DFT results

BLYP gives BaCu2HfS4 (space group I222) (remark: doubtful) a mean electron effective mass of 0.86 m_e.
r2SCAN gives GaAlB2As4 (space group Amm2, #38) a mean electron effective mass of 0.23 m_e.